Calculated properties

At the PET-OMAD-S (machine-learned potential) level, Ir2Sb2SeS in P21 shows a shear sound speed (polycrystalline) of 2.824 km s⁻¹ and a θD from elastic constants of 349.8 K.

According to PET-OMat-S (machine-learned potential), monoclinic ordered Hf0.25Zr0.75NiGe in Pm, monoclinic has a shear sound speed (polycrystalline) of 2.697 km s⁻¹ and a θD from elastic constants of 359.4 K.

According to SevenNet-l3i5 (machine-learned potential), monoclinic InTl5Au6Ba2 in Pm, monoclinic has a shear sound speed (polycrystalline) of 0.775 km s⁻¹ and a θD from elastic constants of 86.38 K.

At the PET-OMat-S (machine-learned potential) level, orthorhombic AgLiSc2Se4 in Ima2, orthorhombic shows a shear sound speed (polycrystalline) of 2.281 km s⁻¹ and a θD from elastic constants of 272.0 K.

At the r2SCAN level, monoclinic PtPd5B4 in C2, monoclinic shows a shear sound speed (polycrystalline) of 2.443 km s⁻¹ and a θD from elastic constants of 356.6 K.

At the SevenNet-l3i5 (machine-learned potential) level, NbMoC2 in P-62m shows a shear sound speed (polycrystalline) of 4.442 km s⁻¹ and a θD from elastic constants of 660.5 K.

According to PET-OMat-S (machine-learned potential), hexagonal Sn3RhRu2U3 in P-6, hexagonal has a shear sound speed (polycrystalline) of 1.700 km s⁻¹ and a θD from elastic constants of 207.1 K.

According to PET-MAD-S 1.6 (machine-learned potential), orthorhombic WCs2OBr3Cl2 in Fmm2, orthorhombic has a shear sound speed (polycrystalline) of 1.169 km s⁻¹ and a θD from elastic constants of 121.1 K.

At the r2SCAN level, tetragonal Pt4Fe in I4/m, tetragonal shows a shear sound speed (polycrystalline) of 2.026 km s⁻¹ and a θD from elastic constants of 276.3 K.

According to PET-OMat-S (machine-learned potential), monoclinic Cu6Ni4Rh3Co in Pm, monoclinic has a shear sound speed (polycrystalline) of 2.793 km s⁻¹ and a θD from elastic constants of 404.9 K.

According to r2SCAN, V3SnGe5 in C2 has a shear sound speed (polycrystalline) of 3.529 km s⁻¹ and a θD from elastic constants of 468.2 K.

According to PET-OMat-S (machine-learned potential), Cu2HgGeTe2S2 in Fmm2 has a shear sound speed (polycrystalline) of 1.820 km s⁻¹ and a θD from elastic constants of 208.1 K.

According to MACE-MPA-0 (machine-learned potential), Fe10SnSi in C2/m has a shear sound speed (polycrystalline) of 3.090 km s⁻¹ and a θD from elastic constants of 445.5 K.

At the PET-OMat-S (machine-learned potential) level, Mn2Al2SiGe in Imma shows a shear sound speed (polycrystalline) of 3.557 km s⁻¹ and a θD from elastic constants of 485.6 K.

At the PET-MAD-S 1.6 (machine-learned potential) level, monoclinic ordered Cd0.75Hg0.25Sn0.5Si0.5P2 in C2, monoclinic shows a shear sound speed (polycrystalline) of 2.546 km s⁻¹ and a θD from elastic constants of 296.0 K.

According to PET-OMat-S (machine-learned potential), NaLa2TlSe2S2 in P2/m has a shear sound speed (polycrystalline) of 1.955 km s⁻¹ and a θD from elastic constants of 208.7 K.

At the PET-OMAD-S (machine-learned potential) level, orthorhombic ordered CuIn1.5Ga1.5P2S2 in I222, orthorhombic shows a shear sound speed (polycrystalline) of 2.635 km s⁻¹ and a θD from elastic constants of 317.9 K.

At the MACE-MPA-0 (machine-learned potential) level, Rb3KSn2I12 in P1 shows a shear sound speed (polycrystalline) of 0.745 km s⁻¹ and a θD from elastic constants of 69.84 K.

According to PET-OMat-S (machine-learned potential), Ga2Sc3InN6 in P1 has a shear sound speed (polycrystalline) of 3.381 km s⁻¹ and a θD from elastic constants of 469.3 K.

According to EAM (force field), Fe10CoPd in C2/m has a shear sound speed (polycrystalline) of 3.001 km s⁻¹ and a θD from elastic constants of 438.3 K.

According to PBEsol, orthorhombic InCs2Br2Cl3 in Fmm2, orthorhombic has a shear sound speed (polycrystalline) of 0.980 km s⁻¹ and a θD from elastic constants of 98.04 K.

At the PBEsol level, trigonal Ni8Co3Fe in P-31m, trigonal shows a shear sound speed (polycrystalline) of 3.423 km s⁻¹ and a θD from elastic constants of 520.5 K.

According to PET-OMat-S (machine-learned potential), rhombohedral NiCo3TaZr in R3m, rhombohedral has a shear sound speed (polycrystalline) of 2.877 km s⁻¹ and a θD from elastic constants of 404.7 K.

At the SevenNet-0 (machine-learned potential) level, monoclinic Ca2Sr4SSe3Te2 in C2/m, monoclinic shows a shear sound speed (polycrystalline) of 2.215 km s⁻¹ and a θD from elastic constants of 232.2 K.

At the PET-MAD-S 1.6 (machine-learned potential) level, tetragonal ordered Ta4NbMo0.5W0.5 in I4/mmm, tetragonal shows a shear sound speed (polycrystalline) of 1.794 km s⁻¹ and a θD from elastic constants of 230.3 K.

According to PET-OMat-S (machine-learned potential), monoclinic CuZnMgSrSi2 in C2/m, monoclinic has a shear sound speed (polycrystalline) of 2.824 km s⁻¹ and a θD from elastic constants of 348.8 K.

According to PET-OMat-S (machine-learned potential), tetragonal ordered MnAl0.25Ga0.75Ge in I4mm, tetragonal has a shear sound speed (polycrystalline) of 2.765 km s⁻¹ and a θD from elastic constants of 371.9 K.

According to PET-OMAD-S (machine-learned potential), monoclinic Sr6Se2Te3S in Cm, monoclinic has a shear sound speed (polycrystalline) of 2.293 km s⁻¹ and a θD from elastic constants of 237.9 K.

At the MACE-MPA-0 (machine-learned potential) level, V4FeCo3Pt2Ni6 in C2 shows a shear sound speed (polycrystalline) of 3.091 km s⁻¹ and a θD from elastic constants of 447.4 K.

At the MACE-MPA-0 (machine-learned potential) level, hexagonal Ga3PdAgRhY3 in P-6, hexagonal shows a shear sound speed (polycrystalline) of 1.968 km s⁻¹ and a θD from elastic constants of 240.7 K.

At the MACE-MPA-0 (machine-learned potential) level, monoclinic Si5C3Sn2 in Cm, monoclinic shows a shear sound speed (polycrystalline) of 3.267 km s⁻¹ and a θD from elastic constants of 429.3 K.

At the MACE-MPA-0 (machine-learned potential) level, orthorhombic InV5BC in Imm2, orthorhombic shows a shear sound speed (polycrystalline) of 2.878 km s⁻¹ and a θD from elastic constants of 416.8 K.